DFT results

Q: What does ωB97M-V//ωB97X-D3(BJ) give for electron-impact dissociative attachment of InH(NH3) gas forming In(NH3) and H⁻ (remark: not checked against measurements)?
A: The 0 K thermochemical limit for the reaction is 1.84 eV.

Task: estimate the r2SCAN-D4//ωB97X-D3(BJ) result for the gas-phase dissociative electron attachment e⁻ + Zn(NHtBu)2 → Zn(NHtBu)⁻ + NHtBu (remark: not checked against measurements).
Answer: 0 K thermochemical limit for the reaction 1.98 eV

Task: estimate the r2SCAN-D4//ωB97X-D3(BJ) result for electron-impact cracking of Bi(OH)2 gas to Bi(OH)⁺ + OH + 2e⁻ (remark: not checked against measurements).
Answer: 0 K thermochemical limit for the reaction 10.57 eV

Q: What does CCSD(T)//ωB97X-D3(BJ) give for the gas-phase dissociative electron attachment e⁻ + SeOCl2 → SeOCl + Cl⁻ (remark: not checked against measurements)?
A: The 0 K thermochemical limit for the reaction is -1.33 eV.

Task: estimate the B2GP-PLYP-D3(BJ)//ωB97X-D3(BJ) result for the gas-phase ion-pair formation e⁻ + BH(NHMe)2 → BH(NHMe)⁻ + NHMe⁺ (rearranged) + e⁻ (remark: not checked against measurements).
Answer: 0 K thermochemical limit for the reaction 11.30 eV

Task: estimate the r2SCAN-D4//ωB97X-D3(BJ) result for the gas-phase dissociative electron attachment e⁻ + TaCl3(NMe2) → TaCl3⁻ + NMe2 (remark: not checked against measurements; a ground state's spin is unsure).
Answer: 0 K thermochemical limit for the reaction 2.39 eV

Q: What does ωB97M-V//ωB97X-D3(BJ) give for the gas-phase dissociative ionization e⁻ + SiF4(NMe3) → SiF3(NMe3) + F⁺ + 2 e⁻ (remark: not checked against measurements)?
A: The 0 K thermochemical limit for the reaction is 24.25 eV.

Q: What does ωB97M-V//ωB97X-D3(BJ) give for dissociative ionization of gas-phase SiOBr2 by electron impact to give SiBr2⁺ + O + 2e⁻ (remark: not checked against measurements)?
A: The 0 K thermochemical limit for the reaction is 14.63 eV.

Task: estimate the PBE0-D3(BJ)//ωB97X-D3(BJ) result for gas-phase dissociative attachment (e + SiCl3(OH) → OH + SiCl3⁻) (remark: not checked against measurements).
Answer: 0 K thermochemical limit for the reaction 2.48 eV

Task: estimate the B2GP-PLYP-D3(BJ)//ωB97X-D3(BJ) result for the electron-induced dipolar dissociation of gaseous WOBr4 into O⁻ and WBr4⁺ (remark: not checked against measurements).
Answer: 0 K thermochemical limit for the reaction 12.43 eV

Q: What does B2GP-PLYP-D3(BJ)//ωB97X-D3(BJ) give for the gas-phase dissociative electron attachment e⁻ + Ru(OMe) → Ru + OCH3⁻ (remark: not checked against measurements; an atom's spin-orbit lowering may be too small)?
A: The 0 K thermochemical limit for the reaction is 1.28 eV.

Task: estimate the CCSD(T)//ωB97X-D3(BJ) result for dissociative electron capture by gaseous CF3OO to give CF3O⁻ and atomic oxygen (parent molecule: trifluoromethylperoxyl radical) (remark: not checked against measurements).
Answer: 0 K thermochemical limit for the reaction -1.95 eV

Q: What does B2GP-PLYP-D3(BJ)//ωB97X-D3(BJ) give for the gas-phase dissociative electron attachment e⁻ + Hf(NMe2)3(NEtMe) → Hf(NMe2)2(NEtMe) + NMe2⁻ (remark: not checked against measurements)?
A: The 0 K thermochemical limit for the reaction is 3.76 eV.

Task: estimate the r2SCAN-D4//ωB97X-D3(BJ) result for the gas-phase dissociative ionization e⁻ + InEt2 → InEt⁺ + C2H5 + 2 e⁻ (remark: not checked against measurements).
Answer: 0 K thermochemical limit for the reaction 7.67 eV

Task: estimate the ωB97M-V//ωB97X-D3(BJ) result for the gas-phase dissociative ionization e⁻ + PBr → P + Br⁺ + 2 e⁻ (remark: not checked against measurements).
Answer: 0 K thermochemical limit for the reaction 14.46 eV

Q: What does PBE0-D3(BJ)//ωB97X-D3(BJ) give for the gas-phase dissociative electron attachment e⁻ + GaBr3(NCMe) → GaBr3⁻ + MeCN (NCMe: acetonitrile) (remark: not checked against measurements)?
A: The 0 K thermochemical limit for the reaction is -1.23 eV.

Task: estimate the B2GP-PLYP-D3(BJ)//ωB97X-D3(BJ) result for the gas-phase dissociative electron attachment e⁻ + Ir(acac)(chd) → Ir(acac)⁻ + chd (acac: acetylacetonato, chd: 1,3-cyclohexadiene) (remark: not checked against measurements; a ground state's spin is unsure).
Answer: 0 K thermochemical limit for the reaction 3.98 eV

Q: What does ωB97M-V//ωB97X-D3(BJ) give for the gas-phase reaction e + ZnCl(NC4H8) → ZnCl + NC4H8⁺ + 2e with rearrangement of the cation (ligand: pyrrolidino) (remark: not checked against measurements)?
A: The 0 K thermochemical limit for the reaction is 7.98 eV.

Q: What does B2GP-PLYP-D3(BJ)//ωB97X-D3(BJ) give for dissociative electron capture by gaseous GeHFCl to give GeHCl⁻ and atomic fluorine (remark: not checked against measurements)?
A: The 0 K thermochemical limit for the reaction is 2.57 eV.

Task: estimate the B2GP-PLYP-D3(BJ)//ωB97X-D3(BJ) result for dissociative ionization of gas-phase CrI2 by electron impact to give CrI⁺ + I + 2e⁻ (remark: not checked against measurements; includes a large, rough spin-orbit shift).
Answer: 0 K thermochemical limit for the reaction 10.41 eV

Task: estimate the CCSD(T)//ωB97X-D3(BJ) result for the gas-phase ion-pair process e⁻ + SnH3(SH) → SnH3⁺ + SH⁻ + e⁻ (remark: not checked against measurements).
Answer: 0 K thermochemical limit for the reaction 8.46 eV

Task: estimate the B2GP-PLYP-D3(BJ)//ωB97X-D3(BJ) result for the gas-phase dissociative ionization e⁻ + Sn(NH2)4 → Sn(NH2)3⁺ + NH2 + 2 e⁻ (remark: not checked against measurements; a structure keeps a stray imaginary mode).
Answer: 0 K thermochemical limit for the reaction 9.67 eV

Q: What does r2SCAN-D4//ωB97X-D3(BJ) give for the gas-phase dissociative ionization e⁻ + WF6(SMe2) → WF6⁺ + Me2S + 2 e⁻ (remark: not checked against measurements)?
A: The 0 K thermochemical limit for the reaction is 13.95 eV.

Task: estimate the B2GP-PLYP-D3(BJ)//ωB97X-D3(BJ) result for the gas-phase dissociative electron attachment e⁻ + AlMe2(NH3) → AlMe(NH3) + CH3⁻ (remark: not checked against measurements).
Answer: 0 K thermochemical limit for the reaction 2.32 eV